Crystal	Space group	Method	Remark	Result
ZnTaNO2	I4/mcm	r2SCAN	-	harmonic average of the effective mass of holes over crystal directions 0.401 m0
SnSi5C6	P-4m2	r2SCAN	doubtful	harmonic average of the effective mass of holes over crystal directions 0.562 m0
MgCd4Se3Te2	R3m	PBEsol	-	harmonic average of the effective mass of holes over crystal directions 0.185 m0; arithmetic mean of the Voigt and Reuss shear moduli 14.46 GPa; modulus of elasticity (Hill average) 39.22 GPa; c11 70.02 GPa; c12 35.85 GPa
CaPbHfZrO6	Cm	r2SCAN	-	harmonic average of the effective mass of holes over crystal directions 1.805 m0; highest Gamma-point phonon wavenumber of the calculated cell 790.5 cm-1
Cs2SiAsP	Ima2	HSE06	-	harmonic average of the effective mass of holes over crystal directions 0.774 m0; arithmetic mean of the Voigt and Reuss shear moduli 8.82 GPa; modulus of elasticity (Hill average) 22.42 GPa; highest Gamma-point phonon wavenumber of the calculated cell 470.8 cm-1; formation energy referenced to the Ibam phases of Cs2SiP2 and Cs2SiAs2 2.390 meV atom⁻¹; Poisson's ratio (Voigt–Reuss–Hill average) 0.270
MgZn3Te2SSe	Amm2	r2SCAN+rVV10	-	harmonic average of the effective mass of holes over crystal directions 0.304 m0; formation energy referenced to the Amm2 phases of MgZn3S3Se and MgZn3Te3Se -3.571 meV atom⁻¹
RbNaLi2Te2	P4mm	WC	doubtful	harmonic average of the effective mass of holes over crystal directions 0.750 m0
calcium scandium tantalum oxide Ca2ScTaO6	P4/mmm	SOGGA	doubtful	harmonic average of the effective mass of holes over crystal directions 0.743 m0
calcium tungsten oxide Ca2WO5	C2/c	PBEsol	-	harmonic average of the effective mass of holes over crystal directions 2.087 m0; arithmetic mean of the Voigt and Reuss shear moduli 59.56 GPa; modulus of elasticity (Hill average) 148.1 GPa; highest Gamma-point phonon wavenumber of the calculated cell 896.7 cm-1; Poisson's ratio (Voigt–Reuss–Hill average) 0.243; longitudinal wave speed cL in a polycrystal 5.655 km/s
Li2RbPSeS3	Cm	PBEsol	-	harmonic average of the effective mass of holes over crystal directions 1.328 m0; arithmetic mean of the Voigt and Reuss shear moduli 14.27 GPa; modulus of elasticity (Hill average) 36.71 GPa; highest Gamma-point phonon wavenumber of the calculated cell 533.4 cm-1; formation energy referenced to the I-42m phases of Li2RbPS4 and Li2RbPSe4 2.185 meV atom⁻¹; Poisson's ratio (Voigt–Reuss–Hill average) 0.286
magnesium tin sulfide MgSnS3	Pnma	r2SCAN	-	harmonic average of the effective mass of holes over crystal directions 0.486 m0
ZnTa2O6 (zinc tantalate)	C2/m	r2SCAN+D3(BJ)	doubtful	harmonic average of the effective mass of holes over crystal directions 1.879 m0